DFT results

Calculations on a neutral Ge vacancy (site 5 of 9) in Ge3Si (space group P3m1) (36-atom cell) with GFN1-xTB (tight binding) yield a calculated gap between filled and empty levels of 0.000 eV.
Calculations on a Bi substitutional on Te (Bi_Te) in ordered Mg0.25Cd0.5Zn0.25Te (space group I-4) (Bi doping level: 6.25%) with hybrid DFT (HSE06) yield a calculated gap between filled and empty levels of 0.182 eV.
With hybrid DFT (HSE06), we obtain for Au2P3 (space group C2/m) a calculated gap between filled and empty levels of 0.100 eV.
With DFT (PBEsol), we obtain for Cd3SSeTe (space group P3m1) (biaxially strained by -1.5% in the ordered crystal's own (0001) plane) a calculated gap between filled and empty levels of 0.000 eV.
Calculations on Bi substituting for S (site 2 of 6) in Sn2S3Se (space group P3m1) (5.56% Bi) with PBE+D3(BJ) yield a calculated gap between filled and empty levels of 0.000 eV.
With DFT (LDA), we obtain for a neutral C vacancy (site 8 of 8) in TiSiC2 (space group P3m1) (48-atom cell) a calculated gap between filled and empty levels of 0.000 eV.
Calculations on LaAlSi (space group I41md) with DFT (PBE) yield a calculated gap between filled and empty levels of 0.000 eV.
With hybrid DFT (HSE06), we obtain for a neutral F vacancy (V_F) (site 1 of 3) in FeMg3F8 (space group Cmmm) (24 atoms/cell) a calculated gap between filled and empty levels of 1.826 eV, a net spin moment of the cell of 7 μB and a largest spin moment on one atom of 3.738 μB.
Calculations on Li substituting for C in a sheet of C (2.08% Li) with r2SCAN+rVV10 (remark: doubtful: the moment doesn't fit the electron count, so bands are partly filled on this k-mesh) yield a calculated gap between filled and empty levels of 0.000 eV.
With DFT (PBE), we obtain for CdHg4ZnSe6 (space group Cm) a calculated gap between filled and empty levels of 0.000 eV.
Calculations on a Ta substitutional on W (Ta_W) (site 4 of 4) in ordered WS1.25Te0.75 (space group P3m1) (1-in-12 replacement) with DFT (PBE) yield a calculated gap between filled and empty levels of 0.000 eV.
Calculations on C substituting for N (6-fold site) in LaTaN2O (space group Fmmm) (6.25% C) with WC (remark: doubtful: the moment doesn't fit the electron count, so bands are partly filled on this k-mesh) yield a calculated gap between filled and empty levels of 0.000 eV.